Computed values

an O vacancy with added 2 H near the interface of amorphous HfO2 on amorphous In2O3, 0.6 Å into the amorphous In2O3 from interface 1 by HSE (remark: one site in one model; a lower structure may be missing; the passivant doesn't stay bonded at the defect; binding against interstitial H probably comes from the glass's unlike sites, not an attraction; includes a wider rearrangement of the stack; not checked against measurements) -> interstitial-H binding energy (positive if bound) relative to 2 separate H_i 4.9 Å into amorphous In2O3, Fermi energy at the a-In2O3 gap center 0.59 eV